Relaxed structures from a DFT study of RuCl2(CO)3 adsorbed on Ru(0001) precovered with 13.8 Al per nm²

They can include metastable forms and reference structures, such as a clean host or a free molecule. Learned potentials proposed many of the starting structures, and made any amorphous part.

A slab (Al14C3Cl2O3Ru65), relaxed in rev-vdW-DF2 with the first 32 atoms held:
87
Lattice="10.8425 0 0 -5.4212 9.3898 0 0 0 27.5" pbc="T T F"
Ru 0 1.565 6
Ru 2.711 1.565 6
Ru 5.421 1.565 6
Ru 8.132 1.565 6
Ru -1.355 3.912 6
Ru 1.355 3.912 6
Ru 4.066 3.912 6
Ru 6.777 3.912 6
Ru -2.711 6.26 6
Ru 0 6.26 6
Ru 2.711 6.26 6
Ru 5.421 6.26 6
Ru -4.066 8.607 6
Ru -1.355 8.607 6
Ru 1.355 8.607 6
Ru 4.066 8.607 6
Ru 1.355 0.783 8.138
Ru 4.066 0.783 8.138
Ru 6.777 0.783 8.138
Ru 9.487 0.783 8.138
Ru 0 3.13 8.138
Ru 2.711 3.13 8.138
Ru 5.421 3.13 8.138
Ru 8.132 3.13 8.138
Ru -1.355 5.477 8.138
Ru 1.355 5.477 8.138
Ru 4.066 5.477 8.138
Ru 6.777 5.477 8.138
Ru -2.711 7.825 8.138
Ru 0 7.825 8.138
Ru 2.711 7.825 8.138
Ru 5.421 7.825 8.138
Ru -1.351 3.9 10.248
Ru 4.07 3.9 10.236
Ru -2.712 6.248 10.24
Ru 0.009 6.252 10.245
Ru 2.711 6.265 10.249
Ru 5.43 6.258 10.242
Ru -4.067 8.613 10.219
Ru -1.35 8.613 10.237
Ru 1.358 8.605 10.233
Ru 4.064 8.606 10.247
Ru 0.005 1.567 10.257
Ru 2.721 1.564 10.258
Ru 5.43 1.559 10.255
Ru 8.129 1.565 10.268
Ru 1.36 3.915 10.263
Ru 6.787 3.912 10.252
Ru -1.361 5.497 12.329
Ru 4.086 5.469 12.316
Ru -2.699 7.814 12.327
Ru 5.428 7.829 12.349
Ru 1.368 0.772 12.364
Ru 4.07 0.772 12.367
Ru 6.766 0.764 12.406
Ru 9.493 0.777 12.371
Ru 0.013 3.13 12.43
Ru 2.731 3.123 12.376
Ru 5.426 3.131 12.354
Ru 1.357 5.488 12.407
Ru 6.785 5.475 12.39
Ru -0.032 7.809 12.363
Ru 2.702 7.841 12.396
Ru 8.122 3.141 12.452
Al -1.296 4.078 14.399
Al 2.782 6.255 14.38
Al 5.467 6.279 14.433
Al -1.411 7.023 14.382
Al -3.899 8.507 14.4
Al 1.132 8.453 14.448
Al 0.041 1.529 14.478
Al 2.775 1.494 14.488
Al 8.125 1.546 14.476
Al 5.41 1.574 14.468
Al 1.414 3.942 14.464
Al 4.124 3.925 14.46
Al 4.097 8.59 14.474
Al 6.786 3.964 14.554
C -2.13 4.855 16.125
O 7.456 4.62 16.21
Cl 1.055 4.626 16.614
Cl 0.935 8.166 16.686
Ru -1.007 6.229 16.851
C -2.387 7.381 17.216
O -3.265 8.067 17.547
C -0.89 5.756 18.742
O -1.02 5.499 19.854

A slab (Al14C3Cl2O3Ru65), relaxed in rev-vdW-DF2 with the first 32 atoms held:
87
Lattice="10.8425 0 0 -5.4212 9.3898 0 0 0 27.5" pbc="T T F"
Ru 0 1.565 6
Ru 2.711 1.565 6
Ru 5.421 1.565 6
Ru 8.132 1.565 6
Ru -1.355 3.912 6
Ru 1.355 3.912 6
Ru 4.066 3.912 6
Ru 6.777 3.912 6
Ru -2.711 6.26 6
Ru 0 6.26 6
Ru 2.711 6.26 6
Ru 5.421 6.26 6
Ru -4.066 8.607 6
Ru -1.355 8.607 6
Ru 1.355 8.607 6
Ru 4.066 8.607 6
Ru 1.355 0.783 8.138
Ru 4.066 0.783 8.138
Ru 6.777 0.783 8.138
Ru 9.487 0.783 8.138
Ru 0 3.13 8.138
Ru 2.711 3.13 8.138
Ru 5.421 3.13 8.138
Ru 8.132 3.13 8.138
Ru -1.355 5.477 8.138
Ru 1.355 5.477 8.138
Ru 4.066 5.477 8.138
Ru 6.777 5.477 8.138
Ru -2.711 7.825 8.138
Ru 0 7.825 8.138
Ru 2.711 7.825 8.138
Ru 5.421 7.825 8.138
Ru -1.351 3.899 10.248
Ru 4.07 3.9 10.236
Ru -2.712 6.248 10.24
Ru 0.009 6.252 10.245
Ru 2.711 6.265 10.249
Ru 5.43 6.258 10.242
Ru -4.068 8.612 10.219
Ru -1.35 8.612 10.237
Ru 1.358 8.604 10.233
Ru 4.064 8.605 10.247
Ru 0.004 1.567 10.257
Ru 2.721 1.564 10.258
Ru 5.429 1.559 10.254
Ru 8.129 1.565 10.268
Ru 1.36 3.914 10.263
Ru 6.787 3.912 10.252
Ru -1.361 5.497 12.328
Ru 4.086 5.469 12.316
Ru -2.7 7.813 12.327
Ru 5.428 7.829 12.349
Ru 1.368 0.771 12.364
Ru 4.07 0.771 12.367
Ru 6.765 0.763 12.406
Ru 9.493 0.776 12.371
Ru 0.013 3.129 12.43
Ru 2.73 3.123 12.376
Ru 5.425 3.131 12.354
Ru 1.356 5.487 12.407
Ru 6.785 5.474 12.39
Ru -0.032 7.809 12.364
Ru 2.701 7.84 12.396
Ru 8.121 3.14 12.452
Al -1.298 4.077 14.398
Al 2.781 6.254 14.381
Al 5.465 6.278 14.433
Al -1.413 7.022 14.383
Al -3.9 8.506 14.4
Al 1.13 8.452 14.45
Al 0.04 1.528 14.478
Al 2.774 1.493 14.488
Al 8.124 1.544 14.476
Al 5.409 1.572 14.468
Al 1.413 3.941 14.465
Al 4.122 3.925 14.46
Al 4.096 8.589 14.475
Al 6.784 3.962 14.552
C -2.136 4.848 16.124
O 7.452 4.611 16.21
Cl 1.051 4.625 16.615
Cl 0.925 8.165 16.687
Ru -1.016 6.222 16.852
C -2.398 7.37 17.215
O -3.279 8.053 17.546
C -0.917 5.734 18.74
O -1.067 5.459 19.847

A slab (Al14C3Cl2O3Ru65), relaxed in rev-vdW-DF2 with the first 32 atoms held:
87
Lattice="10.8425 0 0 -5.4212 9.3898 0 0 0 27.5" pbc="T T F"
Ru 0 1.565 6
Ru 2.711 1.565 6
Ru 5.421 1.565 6
Ru 8.132 1.565 6
Ru -1.355 3.912 6
Ru 1.355 3.912 6
Ru 4.066 3.912 6
Ru 6.777 3.912 6
Ru -2.711 6.26 6
Ru 0 6.26 6
Ru 2.711 6.26 6
Ru 5.421 6.26 6
Ru -4.066 8.607 6
Ru -1.355 8.607 6
Ru 1.355 8.607 6
Ru 4.066 8.607 6
Ru 1.355 0.783 8.138
Ru 4.066 0.783 8.138
Ru 6.777 0.783 8.138
Ru 9.487 0.783 8.138
Ru 0 3.13 8.138
Ru 2.711 3.13 8.138
Ru 5.421 3.13 8.138
Ru 8.132 3.13 8.138
Ru -1.355 5.477 8.138
Ru 1.355 5.477 8.138
Ru 4.066 5.477 8.138
Ru 6.777 5.477 8.138
Ru -2.711 7.825 8.138
Ru 0 7.825 8.138
Ru 2.711 7.825 8.138
Ru 5.421 7.825 8.138
Ru 2.724 1.564 10.237
Ru 8.132 1.565 10.248
Ru -1.344 3.909 10.244
Ru 6.783 3.908 10.235
Ru 0.01 6.249 10.245
Ru -2.708 6.254 10.232
Ru 5.424 6.256 10.242
Ru -4.068 8.602 10.238
Ru -1.352 8.61 10.231
Ru 4.065 8.601 10.244
Ru 0 1.564 10.256
Ru 5.428 1.56 10.255
Ru 1.356 3.905 10.255
Ru 4.067 3.921 10.257
Ru 2.711 6.266 10.269
Ru 1.365 8.602 10.26
Ru 1.382 0.777 12.335
Ru 2.731 3.117 12.349
Ru 6.789 5.469 12.327
Ru -2.706 7.82 12.343
Ru -0.025 7.81 12.343
Ru 4.067 0.772 12.363
Ru 6.768 0.792 12.402
Ru 9.482 0.779 12.365
Ru 0.003 3.129 12.449
Ru 5.423 3.146 12.368
Ru 8.125 3.133 12.357
Ru -1.362 5.497 12.373
Ru 1.346 5.466 12.387
Ru 4.073 5.479 12.382
Ru 5.431 7.813 12.377
Ru 2.7 7.827 12.489
Al 0.06 1.514 14.423
Al -1.362 4.106 14.405
Al 5.6 6.231 14.432
Al -1.389 7.06 14.355
Al -3.897 8.545 14.408
Al 1.081 8.553 14.415
Al 4.154 8.611 14.447
Al 2.772 1.524 14.483
Al 5.386 1.614 14.467
Al 8.135 1.628 14.462
Al 1.383 3.906 14.467
Al 4.057 3.965 14.504
Al 6.811 3.968 14.475
Al 2.561 6.23 14.491
C 2.647 7.589 16.264
O 3.765 8.193 16.253
Cl -0.103 4.156 16.385
Cl -1.711 7.104 16.557
Ru 0.908 7.532 16.812
C 0.69 9.234 17.523
O 6.103 0.898 18.008
C 0.91 6.588 18.524
O 1.033 6.12 19.567

A slab (Al14C3Cl2O3Ru65), relaxed in rev-vdW-DF2 with the first 32 atoms held:
87
Lattice="10.8425 0 0 -5.4212 9.3898 0 0 0 27.5" pbc="T T F"
Ru 0 1.565 6
Ru 2.711 1.565 6
Ru 5.421 1.565 6
Ru 8.132 1.565 6
Ru -1.355 3.912 6
Ru 1.355 3.912 6
Ru 4.066 3.912 6
Ru 6.777 3.912 6
Ru -2.711 6.26 6
Ru 0 6.26 6
Ru 2.711 6.26 6
Ru 5.421 6.26 6
Ru -4.066 8.607 6
Ru -1.355 8.607 6
Ru 1.355 8.607 6
Ru 4.066 8.607 6
Ru 1.355 0.783 8.138
Ru 4.066 0.783 8.138
Ru 6.777 0.783 8.138
Ru 9.487 0.783 8.138
Ru 0 3.13 8.138
Ru 2.711 3.13 8.138
Ru 5.421 3.13 8.138
Ru 8.132 3.13 8.138
Ru -1.355 5.477 8.138
Ru 1.355 5.477 8.138
Ru 4.066 5.477 8.138
Ru 6.777 5.477 8.138
Ru -2.711 7.825 8.138
Ru 0 7.825 8.138
Ru 2.711 7.825 8.138
Ru 5.421 7.825 8.138
Ru -1.351 3.9 10.224
Ru 1.357 3.915 10.238
Ru 4.071 3.914 10.239
Ru 6.783 3.914 10.237
Ru -2.711 6.257 10.237
Ru 0.008 6.255 10.236
Ru 2.712 6.262 10.246
Ru 5.428 6.262 10.246
Ru -4.059 8.607 10.25
Ru 1.356 8.606 10.25
Ru 0.011 1.561 10.252
Ru 2.715 1.556 10.264
Ru 5.425 1.556 10.264
Ru 8.127 1.561 10.252
Ru -1.351 8.609 10.254
Ru 4.069 8.6 10.256
Ru 2.717 3.149 12.35
Ru 5.421 3.148 12.347
Ru -1.354 5.476 12.336
Ru 1.351 5.482 12.348
Ru 6.785 5.481 12.346
Ru 1.364 0.78 12.436
Ru 4.069 0.772 12.392
Ru 6.769 0.777 12.437
Ru 9.488 0.783 12.371
Ru 0.005 3.137 12.36
Ru 8.131 3.137 12.361
Ru 4.069 5.481 12.367
Ru -2.684 7.796 12.384
Ru -0.025 7.793 12.384
Ru 2.712 7.821 12.39
Ru 5.422 7.822 12.39
Al -1.351 4.059 14.407
Al -1.354 6.915 14.443
Al -3.876 8.497 14.416
Al 1.17 8.494 14.415
Al 0.012 1.612 14.475
Al 2.757 1.622 14.451
Al 5.386 1.623 14.455
Al 8.126 1.612 14.477
Al 4.074 3.937 14.489
Al 1.335 3.981 14.452
Al 6.808 3.984 14.455
Al 2.67 6.241 14.463
Al 5.476 6.242 14.465
Al 4.07 8.604 14.495
Cl 0.436 9.049 16.591
Cl -3.145 9.052 16.592
Ru -1.354 7.353 17.097
C -2.668 6.048 17.333
C -0.042 6.046 17.327
O 0.733 5.232 17.593
O 7.399 5.237 17.604
C -1.353 7.953 18.996
O -1.349 8.106 20.132

A slab (Al14C3Cl2O3Ru65), relaxed in rev-vdW-DF2 with the first 32 atoms held:
87
Lattice="10.8425 0 0 -5.4212 9.3898 0 0 0 27.5" pbc="T T F"
Ru 0 1.565 6
Ru 2.711 1.565 6
Ru 5.421 1.565 6
Ru 8.132 1.565 6
Ru -1.355 3.912 6
Ru 1.355 3.912 6
Ru 4.066 3.912 6
Ru 6.777 3.912 6
Ru -2.711 6.26 6
Ru 0 6.26 6
Ru 2.711 6.26 6
Ru 5.421 6.26 6
Ru -4.066 8.607 6
Ru -1.355 8.607 6
Ru 1.355 8.607 6
Ru 4.066 8.607 6
Ru 1.355 0.783 8.138
Ru 4.066 0.783 8.138
Ru 6.777 0.783 8.138
Ru 9.487 0.783 8.138
Ru 0 3.13 8.138
Ru 2.711 3.13 8.138
Ru 5.421 3.13 8.138
Ru 8.132 3.13 8.138
Ru -1.355 5.477 8.138
Ru 1.355 5.477 8.138
Ru 4.066 5.477 8.138
Ru 6.777 5.477 8.138
Ru -2.711 7.825 8.138
Ru 0 7.825 8.138
Ru 2.711 7.825 8.138
Ru 5.421 7.825 8.138
Ru 2.712 1.555 10.243
Ru 4.079 3.902 10.235
Ru -2.716 6.255 10.231
Ru 0.005 6.253 10.236
Ru 2.71 6.255 10.243
Ru 5.427 6.257 10.24
Ru -4.064 8.613 10.219
Ru -1.35 8.612 10.236
Ru 1.36 8.61 10.228
Ru 4.062 8.609 10.249
Ru -0.001 1.563 10.263
Ru 5.428 1.566 10.25
Ru 8.142 1.572 10.275
Ru -1.354 3.903 10.262
Ru 1.356 3.905 10.266
Ru 6.793 3.907 10.271
Ru -1.353 5.522 12.311
Ru 4.059 5.471 12.335
Ru -2.693 7.82 12.343
Ru 2.685 7.807 12.347
Ru 5.437 7.819 12.326
Ru 1.375 0.77 12.362
Ru 4.074 0.774 12.356
Ru 6.757 0.769 12.362
Ru 0.009 3.147 12.445
Ru 2.729 3.117 12.357
Ru 5.421 3.12 12.364
Ru 1.337 5.477 12.37
Ru 6.785 5.491 12.389
Ru -0.025 7.807 12.352
Ru 9.493 0.769 12.484
Ru 8.159 3.163 12.525
Al 2.67 6.218 14.446
Al 5.437 6.269 14.414
Al -3.907 8.475 14.426
Al 1.172 8.503 14.417
Al 4.055 8.494 14.401
Al 2.759 1.475 14.485
Al 5.385 1.508 14.497
Al 8.077 1.532 14.471
Al 0.079 1.555 14.479
Al 1.437 3.903 14.489
Al 4.08 3.9 14.457
Al 6.802 3.975 14.487
Al -1.199 4.321 14.476
Al -1.404 7.061 14.456
Cl 9.456 1.563 16.414
Cl 7.112 4.634 16.674
Ru -1.414 5.679 16.712
C 0.312 6.285 16.922
O 1.376 6.653 17.219
C -2.147 7.25 17.577
C -1.042 4.337 18.074
O -2.534 8.199 18.107
O -0.727 3.649 18.941
